When the point defect Sb_Ge in Hf₃GeN₂ [No. 194] (25% Sb-doped) is calculated with DFT (PBEsol), the density of states within about 0.4 eV of the Fermi level is 0.344 states/eV per atom.

We ran HSE06 hybrid DFT on the neutral point defect Va_Ta (next to 12 Ta and 2 W) in Ta₅W [No. 65] (24-atom host supercell) and found that its density of states within about 0.4 eV of the Fermi level is 0.861 states/eV per atom.

We ran DFT (PBEsol) on the point defect Pd_Pt (site 2 of 2) in IrPt₄Ni₅ [No. 123] (12.5% Pd-doped) and found that its density of states within about 0.4 eV of the Fermi level is 1.521 states/eV per atom, its spin polarisation near the Fermi level is -19.33 %, its net spin moment of the cell is 4.985 μB and its largest spin moment on one atom is 0.667 μB.

When Na₅Li₃ [No. 229] is calculated with OFR2, the density of states within about 0.4 eV of the Fermi level is 0.475 states/eV per atom.

When NiAg₃Al [No. 8] is calculated with r2SCAN meta-GGA, the density of states within about 0.4 eV of the Fermi level is 0.660 states/eV per atom.

When Si6C5Ge [Pm] is calculated with r2SCAN+SOC, the density of states within about 0.4 eV of the Fermi level is 0.080 states/eV per atom.

When the neutral point defect Va_Au (next to 6 Sb) in Au₄GeSb₃ [No. 221] (32-atom host supercell) is calculated with v2-sregTM, the density of states within about 0.4 eV of the Fermi level is 0.452 states/eV per atom.

We ran r2SCAN meta-GGA on the point defect In_Zn in Ag₅ZnSb [No. 123] (12.5% In-doped) (remark: doubtful) and found that its density of states within about 0.4 eV of the Fermi level is 0.335 states/eV per atom.